Simulation summary

cubic GeKNbO6Sr [F-43m] by AFQMC on the volume (with the RPA's size correction) → volume from auxiliary-field quantum Monte Carlo 11.71 Å3/atom, relative change in cell volume on going from DFT to auxiliary-field QMC -0.6 %, auxiliary-field QMC bulk modulus B 195 GPa